DFT results

At the r2SCAN+U level, Mn23GeF48 (P1) shows a volume of 13.0 Å^3/atom.
At the r2SCAN+rVV10 level, N₃Ti₄ (R-3m, no. 166) shows a volume of 10.6 Å^3/atom.
According to r2SCANh, C₄Hf₇N₁₆Zr (P3m1, no. 156) has a volume of 12.3 Å^3/atom.
At the r2SCAN+rVV10 level, Sr8AuBi5 (I-4) shows a volume of 36.3 Å^3/atom.
At the r2SCAN+rVV10 level, AgHg8Cd7Se8S8 (P1) shows a volume of 26.7 Å^3/atom.
At the r²SCAN level, Sc6SbSe3 (P21/m) shows a volume of 22.4 Å^3/atom.
At the r²SCAN level, Ca6Pt5 (Immm) shows a volume of 22.8 Å^3/atom.
According to r²SCAN, Cl₆RbW (C2/c, no. 15) has a volume of 27.8 Å^3/atom.